Computed values

Sr2Ir4ZnGa3 [P-4m2, tetragonal] by DFT-r2SCAN -> second-order elastic constant C11 177 GPa, second-order elastic constant C12 74.7 GPa, second-order elastic constant C13 110 GPa, second-order elastic constant C33 170 GPa, second-order elastic constant C44 45.5 GPa, second-order elastic constant C66 46.4 GPa
CaMg2BiN [P4/mmm, tetragonal] by DFT-r2SCAN -> second-order elastic constant C11 131 GPa, second-order elastic constant C12 62.0 GPa, second-order elastic constant C13 28.8 GPa, second-order elastic constant C33 143 GPa, second-order elastic constant C44 57.1 GPa, second-order elastic constant C66 90.6 GPa